Q: What does RPBE + harmonic transition-state theory on rescaled rev-vdW-DF2 geometries and vibrations give for outward diffusion of H at the Ru(0001) surface (1.7 H atoms/nm², from its most stable site up to 2.15 Å deep to that on the surface, no tunneling) (remark: almost no barrier, so only a formal rate)?
A: The log10 k (k in s⁻¹) at 200 °C is 12.8, the log10 k (k in s⁻¹) at 300 °C is 12.9 and the log10 k (k in s⁻¹) at 400 °C is 12.9.